Relaxed structures from a DFT study of the reaction SiH4(g) → SiH3* + H* (dissociative adsorption) at the two atoms of one dimer (bare Ge and bare Ge) on clean Si(001)-2×1

They can include metastable forms and reference structures, such as a clean host or a free molecule. Learned potentials proposed many of the starting structures, and made any amorphous part.

A slab (Ge2H36Si111), relaxed in r2SCAN+rVV10 with the first 64 atoms held:
149
Lattice="15.3748 0 0 0 15.3748 0 0 0 25" pbc="T T F"
H 1.922 0.789 6
H 5.766 0.789 6
H 9.609 0.789 6
H 13.453 0.789 6
H 1.922 3.055 6
H 5.766 3.055 6
H 9.609 3.055 6
H 13.453 3.055 6
H 1.922 4.633 6
H 5.766 4.633 6
H 9.609 4.633 6
H 13.453 4.633 6
H 1.922 6.899 6
H 5.766 6.899 6
H 9.609 6.899 6
H 13.453 6.899 6
H 1.922 8.476 6
H 5.766 8.476 6
H 9.609 8.476 6
H 13.453 8.476 6
H 1.922 10.742 6
H 5.766 10.742 6
H 9.609 10.742 6
H 13.453 10.742 6
H 1.922 12.32 6
H 5.766 12.32 6
H 9.609 12.32 6
H 13.453 12.32 6
H 1.922 14.586 6
H 5.766 14.586 6
H 9.609 14.586 6
H 13.453 14.586 6
Si 1.922 1.922 6.968
Si 5.766 1.922 6.968
Si 9.609 1.922 6.968
Si 13.453 1.922 6.968
Si 1.922 5.766 6.968
Si 5.766 5.766 6.968
Si 9.609 5.766 6.968
Si 13.453 5.766 6.968
Si 1.922 9.609 6.968
Si 5.766 9.609 6.968
Si 9.609 9.609 6.968
Si 13.453 9.609 6.968
Si 1.922 13.453 6.968
Si 5.766 13.453 6.968
Si 9.609 13.453 6.968
Si 13.453 13.453 6.968
Si 0 1.922 8.327
Si 3.844 1.922 8.327
Si 7.687 1.922 8.327
Si 11.531 1.922 8.327
Si 0 5.766 8.327
Si 3.844 5.766 8.327
Si 7.687 5.766 8.327
Si 11.531 5.766 8.327
Si 0 9.609 8.327
Si 3.844 9.609 8.327
Si 7.687 9.609 8.327
Si 11.531 9.609 8.327
Si 0 13.453 8.327
Si 3.844 13.453 8.327
Si 7.687 13.453 8.327
Si 11.531 13.453 8.327
Si 3.888 0 9.675
Si 7.644 0 9.675
Si 11.567 0 9.694
Si 15.339 0 9.693
Si 3.879 3.842 9.69
Si 7.652 3.844 9.695
Si 11.568 3.846 9.68
Si 15.331 3.843 9.672
Si 3.892 7.687 9.673
Si 7.646 7.687 9.674
Si 11.568 7.687 9.692
Si 15.34 7.687 9.692
Si 3.88 11.533 9.69
Si 7.652 11.531 9.695
Si 11.568 11.529 9.679
Si 15.331 11.532 9.672
Si 1.94 0 10.942
Si 9.593 0 10.943
Si 1.905 3.841 10.937
Si 1.943 7.687 10.937
Si 9.596 7.687 10.94
Si 1.905 11.534 10.936
Si 9.62 3.852 10.957
Si 9.62 11.523 10.957
Si 5.766 0 11.127
Si 13.454 3.84 11.122
Si 5.768 7.687 11.125
Si 13.454 11.534 11.122
Si 13.454 0 11.156
Si 5.763 3.84 11.152
Si 13.455 7.687 11.154
Si 5.763 11.535 11.152
Si 1.922 1.922 12.268
Si 9.608 1.921 12.273
Si 1.928 5.763 12.261
Si 9.606 5.778 12.282
Si 1.928 9.611 12.26
Si 9.606 9.597 12.281
Si 1.922 13.452 12.268
Si 9.609 13.453 12.273
Si 13.454 1.934 12.549
Si 13.461 5.749 12.542
Si 5.772 5.772 12.541
Si 5.773 9.603 12.54
Si 13.461 9.625 12.541
Si 13.455 13.44 12.549
Si 5.768 1.908 12.55
Si 5.768 13.467 12.55
Si 3.739 1.811 13.802
Si 7.793 1.805 13.808
Si 0.106 2.035 13.802
Si 11.429 2.027 13.804
Si 11.43 5.634 13.774
Si 0.113 5.651 13.793
Si 3.745 5.876 13.794
Si 7.783 5.881 13.811
Si 3.745 9.501 13.792
Si 7.783 9.493 13.812
Si 0.113 9.722 13.791
Si 11.429 9.741 13.773
Si 0.106 13.338 13.803
Si 11.429 13.348 13.804
Si 3.739 13.566 13.802
Si 7.792 13.569 13.808
Si 0.978 -0.001 14.534
Si 10.552 0 14.539
Si 2.866 3.846 14.533
Si 8.666 3.847 14.511
Si 0.992 7.687 14.515
Si 2.866 11.531 14.533
Si 8.665 11.527 14.511
Ge 10.642 7.687 14.718
Si 10.886 3.845 15.239
Si 3.212 7.689 15.249
Si 10.887 11.53 15.239
Si 3.2 0.001 15.259
Si 8.33 -0.001 15.266
Si 0.64 3.846 15.261
Si 0.64 11.525 15.261
Ge 8.199 7.686 15.45
H 13.745 7.773 16.09
H 11.363 7.687 16.556
Si 12.753 7.723 17.189
H 12.873 6.482 17.98
H 12.792 8.942 18.021

A slab (Ge2H36Si111), relaxed in r2SCAN+rVV10 with the first 64 atoms held:
149
Lattice="15.3748 0 0 0 15.3748 0 0 0 25" pbc="T T F"
H 1.922 0.789 6
H 5.766 0.789 6
H 9.609 0.789 6
H 13.453 0.789 6
H 1.922 3.055 6
H 5.766 3.055 6
H 9.609 3.055 6
H 13.453 3.055 6
H 1.922 4.633 6
H 5.766 4.633 6
H 9.609 4.633 6
H 13.453 4.633 6
H 1.922 6.899 6
H 5.766 6.899 6
H 9.609 6.899 6
H 13.453 6.899 6
H 1.922 8.476 6
H 5.766 8.476 6
H 9.609 8.476 6
H 13.453 8.476 6
H 1.922 10.742 6
H 5.766 10.742 6
H 9.609 10.742 6
H 13.453 10.742 6
H 1.922 12.32 6
H 5.766 12.32 6
H 9.609 12.32 6
H 13.453 12.32 6
H 1.922 14.586 6
H 5.766 14.586 6
H 9.609 14.586 6
H 13.453 14.586 6
Si 1.922 1.922 6.968
Si 5.766 1.922 6.968
Si 9.609 1.922 6.968
Si 13.453 1.922 6.968
Si 1.922 5.766 6.968
Si 5.766 5.766 6.968
Si 9.609 5.766 6.968
Si 13.453 5.766 6.968
Si 1.922 9.609 6.968
Si 5.766 9.609 6.968
Si 9.609 9.609 6.968
Si 13.453 9.609 6.968
Si 1.922 13.453 6.968
Si 5.766 13.453 6.968
Si 9.609 13.453 6.968
Si 13.453 13.453 6.968
Si 0 1.922 8.327
Si 3.844 1.922 8.327
Si 7.687 1.922 8.327
Si 11.531 1.922 8.327
Si 0 5.766 8.327
Si 3.844 5.766 8.327
Si 7.687 5.766 8.327
Si 11.531 5.766 8.327
Si 0 9.609 8.327
Si 3.844 9.609 8.327
Si 7.687 9.609 8.327
Si 11.531 9.609 8.327
Si 0 13.453 8.327
Si 3.844 13.453 8.327
Si 7.687 13.453 8.327
Si 11.531 13.453 8.327
Si 3.888 0 9.675
Si 7.644 0 9.675
Si 11.567 0 9.693
Si 15.339 0 9.694
Si 3.879 3.842 9.69
Si 7.652 3.844 9.695
Si 11.568 3.846 9.68
Si 15.33 3.843 9.672
Si 3.892 7.687 9.673
Si 7.646 7.687 9.674
Si 11.568 7.687 9.692
Si 15.34 7.687 9.692
Si 3.879 11.533 9.69
Si 7.652 11.532 9.695
Si 11.567 11.529 9.679
Si 15.33 11.532 9.672
Si 1.94 0 10.942
Si 9.593 0 10.942
Si 1.905 3.842 10.937
Si 1.943 7.688 10.936
Si 9.596 7.687 10.941
Si 1.905 11.533 10.936
Si 9.62 3.853 10.958
Si 9.619 11.524 10.956
Si 5.766 0 11.126
Si 13.453 3.841 11.122
Si 5.769 7.687 11.125
Si 13.453 11.533 11.122
Si 13.454 0 11.157
Si 5.762 3.84 11.152
Si 13.455 7.687 11.155
Si 5.762 11.535 11.152
Si 1.922 1.922 12.268
Si 9.607 1.92 12.273
Si 1.928 5.765 12.261
Si 9.607 5.778 12.284
Si 1.929 9.611 12.26
Si 9.605 9.598 12.28
Si 1.922 13.452 12.268
Si 9.608 13.454 12.274
Si 5.768 1.908 12.55
Si 13.453 1.934 12.55
Si 13.46 5.749 12.543
Si 5.772 5.772 12.541
Si 5.772 9.603 12.541
Si 13.46 9.625 12.542
Si 13.453 13.44 12.55
Si 5.768 13.467 12.55
Si 3.739 1.81 13.801
Si 7.792 1.805 13.809
Si 0.105 2.035 13.803
Si 11.426 2.027 13.804
Si 11.43 5.633 13.778
Si 0.113 5.651 13.793
Si 3.745 5.877 13.795
Si 7.783 5.881 13.812
Si 3.745 9.5 13.793
Si 7.783 9.493 13.812
Si 0.114 9.722 13.79
Si 11.427 9.741 13.772
Si 0.106 13.336 13.803
Si 11.428 13.346 13.805
Si 3.739 13.566 13.802
Si 7.792 13.568 13.81
Si 0.978 -0.001 14.533
Si 10.551 -0.001 14.54
Si 2.866 3.846 14.533
Si 8.664 3.846 14.512
Si 0.994 7.687 14.515
Si 2.866 11.531 14.533
Si 8.665 11.527 14.513
Ge 10.639 7.688 14.721
Si 10.885 3.842 15.244
Si 10.887 11.529 15.243
Si 3.201 0.001 15.259
Si 8.328 -0.001 15.27
Si 0.641 3.847 15.261
Si 3.213 7.689 15.253
Si 0.64 11.524 15.262
Ge 8.196 7.687 15.452
H 13.735 7.827 16.046
H 11.365 7.708 16.557
Si 12.77 7.667 17.158
H 12.9 6.349 17.811
H 12.838 8.793 18.11
